Calculated properties

Task: estimate the r²SCAN result for Pt5TlAs [P4/mmm].
Answer: crystal density 17.77 g/cc, formation energy ΔEcp relative to the most competing phases 35 meV/atom, crystal binding energy relative to isolated atoms 4.94 eV per atom and DOS at EF 0.17 per eV per atom

Q: What does r²SCAN give for LiGeBr3 [R3c]?
A: The crystal density is 3.62 g/cc, the formation energy ΔEcp relative to the most competing phases is 21 meV/atom and the crystal binding energy relative to isolated atoms is 2.92 eV per atom.

Task: estimate the r²SCAN result for MgAl2Cl6 [R-3].
Answer: crystal density 2.00 g/cc, formation energy ΔEcp relative to the most competing phases 60 meV/atom and crystal binding energy relative to isolated atoms 3.57 eV per atom

Q: What does r2SCAN+rVV10 give for SnCSb [P-3m1]?
A: The crystal density is 5.94 g/cc, the crystal binding energy relative to isolated atoms is 4.60 eV per atom and the DOS at EF is 0.31 per eV per atom.

Task: estimate the r2SCAN+D3 result for NH4BeF3 [P2_1/c].
Answer: crystal density 1.91 g/cc and formation energy ΔEcp relative to the most competing phases -3 meV/atom

Q: What does r²SCAN give for CsTl4Bi3 [R-3m]?
A: The crystal density is 8.64 g/cc, the formation energy ΔEcp relative to the most competing phases is 72 meV/atom, the crystal binding energy relative to isolated atoms is 2.09 eV per atom and the DOS at EF is 0.35 per eV per atom.

Task: estimate the r2SCAN+rVV10 result for Be2Os(CN)6 [Immm].
Answer: crystal density 2.15 g/cc, formation energy ΔEcp relative to the most competing phases 186 meV/atom and crystal binding energy relative to isolated atoms 6.26 eV per atom

Q: What does GGA-PBEsol give for Sr3Ge2C6H3 [R3m]?
A: The crystal density is 3.94 g/cc and the DOS at EF is 0.16 per eV per atom.

Task: estimate the r²SCAN result for half-Heusler LiAlSn.
Answer: crystal density 3.85 g/cc, formation energy ΔEcp relative to the most competing phases -12 meV/atom and crystal binding energy relative to isolated atoms 3.04 eV per atom

Q: What does r²SCAN give for CaFe2O4-type BaHo2O4?
A: The crystal density is 8.23 g/cc and the formation energy ΔEcp relative to the most competing phases is -21 meV/atom.

Task: estimate the r2SCAN+rVV10 result for Pb3Te2Se [P-3m1].
Answer: crystal density 8.18 g/cc, formation energy ΔEcp relative to the most competing phases 7 meV/atom and crystal binding energy relative to isolated atoms 3.38 eV per atom

Task: estimate the r2SCAN+rVV10 result for MgIrSb [P63/mmc].
Answer: crystal density 10.50 g/cc, formation energy ΔEcp relative to the most competing phases 173 meV/atom, crystal binding energy relative to isolated atoms 4.32 eV per atom and DOS at EF 0.331 per eV per atom

Task: estimate the r2SCAN+U result for Li2NiCoO4 [P2/m].
Answer: crystal density 4.97 g/cc and formation energy ΔEcp relative to the most competing phases 10 meV/atom

Task: estimate the r²SCAN result for ScBeB [P6_3/mmc].
Answer: crystal density 3.09 g/cc, formation energy ΔEcp relative to the most competing phases 136 meV/atom, crystal binding energy relative to isolated atoms 5.07 eV per atom and DOS at EF 0.39 per eV per atom

Q: What does r²SCAN give for VNiGa [F-43m]?
A: The crystal density is 7.10 g/cc, the formation energy ΔEcp relative to the most competing phases is 90 meV/atom and the crystal binding energy relative to isolated atoms is 4.31 eV per atom.

Task: estimate the r²SCAN result for Li7Sn2 [Cmmm].
Answer: crystal density 2.98 g/cc, formation energy ΔEcp relative to the most competing phases 2 meV/atom, crystal binding energy relative to isolated atoms 2.36 eV per atom and DOS at EF 0.14 per eV per atom
In the lab, it shows a density of 2.99 g/cm³ (orthorhombic, directly measured density).

Q: What does r²SCAN give for AgMoO2(AsO4) [P212121]?
A: The crystal density is 5.05 g/cc, the formation energy ΔEcp relative to the most competing phases is 0 meV/atom and the crystal binding energy relative to isolated atoms is 4.62 eV per atom.

Q: What does GGA-PBEsol give for ScNbO4 [I4_1md]?
A: The crystal density is 4.75 g/cc.

Task: estimate the r2SCAN+rVV10 result for ordered Ga0.75Al0.25Sb [I-42m].
Answer: crystal density 5.24 g/cc, formation energy ΔEcp relative to the most competing phases 2 meV/atom and crystal binding energy relative to isolated atoms 3.21 eV per atom

Q: What does r²SCAN give for Li2ZnSi [P63/mmc]?
A: The crystal density is 2.85 g/cc, the formation energy ΔEcp relative to the most competing phases is -46 meV/atom, the crystal binding energy relative to isolated atoms is 2.64 eV per atom and the DOS at EF is 0.09 per eV per atom.

Task: estimate the r²SCAN result for Ti3AuO [Pm-3m].
Answer: crystal density 8.46 g/cc, formation energy ΔEcp relative to the most competing phases -42 meV/atom and DOS at EF 0.68 per eV per atom

Q: What does GGA-PBE give for ScZr3Cd4 [Im-3m]?
A: The crystal density is 7.28 g/cc, the formation energy ΔEcp relative to the most competing phases is 57 meV/atom, the crystal binding energy relative to isolated atoms is 3.33 eV per atom and the DOS at EF is 0.93 per eV per atom.

Q: What does r2SCAN+rVV10 give for Cs2PtP2 [Cmcm]?
A: The crystal density is 5.57 g/cc, the formation energy ΔEcp relative to the most competing phases is -17 meV/atom and the crystal binding energy relative to isolated atoms is 3.64 eV per atom.

Q: What does r²SCAN give for Na1.5Li1.5AlF6 garnet?
A: The crystal density is 2.83 g/cc, the formation energy ΔEcp relative to the most competing phases is -8 meV/atom and the crystal binding energy relative to isolated atoms is 4.74 eV per atom.
Experiment gives it a density of 2.77 g/cm³ (cryolithionite, garnet type, suspension).